Computed values

MgBeSi2N4 (No. 82) by HSE06 -> computed direct gap Eg^dir 4.83 eV
In3GaN4 (Pmn21) by HSE06 -> computed direct gap Eg^dir 1.16 eV, computed band gap with SOC 1.16 eV
ordered Rb0.5KNa0.5Mg3SnO6 (No. 63) by HSE06 -> computed direct gap Eg^dir 5.11 eV
Sm4Cd2PdPtO12 (No. 2) by HSE06 (remark: 4f levels left out) -> computed direct gap Eg^dir 2.62 eV, computed band gap with SOC 2.52 eV
Ba3Ge2Se2 (No. 38) by HSE06 -> computed direct gap Eg^dir 1.65 eV
CuHgBe2AlTe5 (No. 21) by HSE06 -> computed direct gap Eg^dir 1.96 eV, computed band gap with SOC 1.67 eV
V5O12 (C2) by r²SCAN+U -> computed direct gap Eg^dir 0.53 eV
MgWN2 (No. 187) by HSE06 -> computed direct gap Eg^dir 2.18 eV, computed band gap with SOC 1.19 eV